Simulation summary

orthorhombic Au2 La1 Ni1 (#63) by DFT-r2SCAN => shear modulus μ 36 GPa, Young modulus 97 GPa
tetragonal Ag1 Nb8 Rh23 (#123) by DFT-r2SCAN => shear modulus μ 149 GPa, Young modulus 376 GPa
orthorhombic Li2 Ni1 O4 Si1 (#31) by r2SCAN+U => shear modulus μ 52 GPa, Young modulus 133 GPa
tetragonal Ni3 Si1 (#82) by DFT-r2SCAN => shear modulus μ 59 GPa, Young modulus 161 GPa [observed: Ni3 Si1 (Pm-3m): Young's modulus 139.3 GPa]
tetragonal Co4 Ga1 Ti3 (#123) by DFT-r2SCAN => shear modulus μ 96 GPa, Young modulus 242 GPa
trigonal Sb2 Sn2 Te5 (#164) by DFT-r2SCAN => shear modulus μ 17 GPa, Young modulus 42 GPa
orthorhombic Al2 Ba3 N4 (#52) by DFT-r2SCAN => shear modulus μ 35 GPa, Young modulus 92 GPa
cubic La31 Sc1 (#221) by DFT-r2SCAN => shear modulus μ 16 GPa, Young modulus 37 GPa
hexagonal Bi1 C1 Ti2 (#194) by DFT-r2SCAN => shear modulus μ 54 GPa, Young modulus 142 GPa
orthorhombic Cr1 O8 Pt2 Ta1 (#71) by r2SCAN+U => shear modulus μ 93 GPa, Young modulus 249 GPa
rhombohedral P3 Tb4 (#166) by r2SCAN+D4 => shear modulus μ 42 GPa, Young modulus 106 GPa
Nb3AlC (Cmcm) by DFT-PBEsol => shear modulus μ 106 GPa, Young modulus 269 GPa
tetragonal Al2 Ge1 U1 (#123) by DFT-r2SCAN => shear modulus μ 66 GPa, Young modulus 159 GPa
monoclinic Mn1 Na2 O8 S2 (#15) by r2SCAN+U+rVV10 => shear modulus μ 29 GPa, Young modulus 73 GPa
Ca2BeN2 (I4/mmm) by DFT-r2SCAN => shear modulus μ 44 GPa, Young modulus 113 GPa
monoclinic Co3 P2 Sc1 (#12) by DFT-r2SCAN => shear modulus μ 117 GPa, Young modulus 295 GPa
monoclinic O5 Rb2 Ti2 (#12) by DFT-r2SCAN => shear modulus μ 34 GPa, Young modulus 87 GPa
Nb4O5 (Cmmm) by r2SCAN+rVV10 => shear modulus μ 117 GPa, Young modulus 301 GPa
alpha-SrMnO3 (#194) by DFT-r2SCAN => shear modulus μ 82 GPa, Young modulus 205 GPa
monoclinic Ga1 Na3 S3 (#14) by DFT-r2SCAN => shear modulus μ 11 GPa, Young modulus 30 GPa
tungstenite (WS2) (#194) by r2SCAN+rVV10 => shear modulus μ 43 GPa, Young modulus 104 GPa [observed: WS2 (P63/mmc): Young's modulus 302.4 GPa (monolayer)]
orthorhombic Fe2 O5 Sr3 (#71) by r2SCAN+rVV10 => shear modulus μ 63 GPa, Young modulus 160 GPa
tetragonal La6 O2 Sn3 (#139) by DFT-r2SCAN => shear modulus μ 32 GPa, Young modulus 81 GPa
MoPt (Pmma) by r2SCAN+rVV10 => shear modulus μ 155 GPa, Young modulus 398 GPa
cubic Ga6 O12 Sr4 Te1 (#217) by DFT-r2SCAN => shear modulus μ 23 GPa, Young modulus 63 GPa
orthorhombic Ga1 Pd1 Y2 (#51) by DFT-r2SCAN => shear modulus μ 30 GPa, Young modulus 80 GPa
trigonal C1 N2 Zr6 (#162) by DFT-r2SCAN => shear modulus μ 78 GPa, Young modulus 198 GPa
cubic Be1 Se4 Zn3 (#215) by r2SCAN+rVV10 => shear modulus μ 35 GPa, Young modulus 89 GPa
trigonal ordered Sn0.75Si0.25O2 (#154) by DFT-r2SCAN => shear modulus μ 8 GPa, Young modulus 22 GPa
In3GaBi4 (P-43m) by r2SCAN+rVV10 => shear modulus μ 17 GPa, Young modulus 45 GPa
orthorhombic O7 Pa2 Pb2 (#65) by DFT-r2SCAN => shear modulus μ 47 GPa, Young modulus 126 GPa
rhombohedral C3 Hf4 N1 (#166) by DFT-PBEsol => shear modulus μ 200 GPa, Young modulus 475 GPa